Calculated properties

## Ba2CaCu2ZnO6 [P4/mmm]
r²SCAN results
density of states within about 0.4 eV of the Fermi level: 0.120 states/eV per atom

## Ag1 Mn2 Pd9 [P4/mmm], neutral Mn_Ag, supercell size: 48 atoms
GGA-PBEsol results
density of states within about 0.4 eV of the Fermi level: 1.011 states/eV per atom
spin polarisation near the Fermi level: 6.56 %
net spin moment of the cell: 42.51 μB
largest spin moment on one atom: 3.979 μB

## B1 La2 Pd6 Sn1 [C2/m], neutral Laᵢ, supercell size: 30 atoms
r²SCAN results
largest shift of a host atom: 2.107 Å

## L12 Ni₃Ge [Pm3̄m], Co_Ge, substitution level 1/8
GGA-PBEsol results
density of states within about 0.4 eV of the Fermi level: 0.851 states/eV per atom
spin polarisation near the Fermi level: -26.01 %
net spin moment of the cell: 5.484 μB
largest spin moment on one atom: 2.028 μB

## Mn1 Na1 O4 Rb2 [P2₁/m], Re_Mn, substitution level 1/4
HSE results
calculated widest gap near the Fermi level: 2.362 eV
calculated gap between filled and empty levels: 2.362 eV
net spin moment of the cell: 6 μB
largest spin moment on one atom: 1.641 μB

## Mg1 Sc2 Sn1 [P4/mmm], neutral V_Sn, supercell size: 32 atoms
GGA-PBEsol results
density of states within about 0.4 eV of the Fermi level: 1.039 states/eV per atom

## (010)-oriented Ag1 Ga2 Sc2 surface [C2/m], thickness t = 8.5 Å
rMS-RPBEl results
work function: 3.78 eV

## K2LiGaF6 [Fm-3m], Ag substituting for K, 1 in 6
HSE results
calculated widest gap near the Fermi level: 6.022 eV
calculated gap between filled and empty levels: 6.022 eV

## MnRuNiAl [F-43m]
GGA-PBEsol results
formation energy: -0.32 eV per atom

## (112̄0)-oriented B3 In1 N4 surface [P3m1], thickness t = 6.9 Å
HSE results
electron affinity: 4.14 eV

## β-quartz germanium dioxide [P6₂22]
GGA-PBEsol results
electron effective mass: 0.39 electron masses

## ordered Hf₀.₅Zr₀.₅Fe₂ [F4̄3m], Mn_Fe, substitution level 1/16
GGA-PBEsol results
density of states within about 0.4 eV of the Fermi level: 0.922 states/eV per atom
spin polarisation near the Fermi level: -8.02 %
net spin moment of the cell: 23.68 μB
largest spin moment on one atom: 1.766 μB

## Ag7 Au4 Sb1 [C2/m]
PET-OMAD-S (machine-learned potential) results
bulk modulus: 118 GPa

## Mo3 Se8 Ta1 [Pm], As_Se (site 7 of 8), 12.5% As-doped
DFT-LDA results
remark: doubtful: the average over energy may be far from the value at the Fermi level itself, and can even change the other way
density of states within about 0.4 eV of the Fermi level: 0.423 states/eV per atom

## Hg3 Se2 Te1 [Cc], Cl_Te, substitution level 1/6
SG4 results
remark: doubtful: it includes the strain energy of another functional's geometry
substitution energy: -0.23 eV

## Hf3 Ni1 Si3 [C2/m]
r2SCAN+rVV10 results
density of states within about 0.4 eV of the Fermi level: 0.410 states/eV per atom